formula; space group; case; theory; maximum long-time d-shell magnetic moment in the paramagnetic phase [Bohr magnetons]; maximum instantaneous local moment of a d shell [Bohr magnetons]
Au3Cu; Pm-3m; Mn substituting for Cu, 12.5% Mn; PBEsol+DMFT; 3.911; 3.983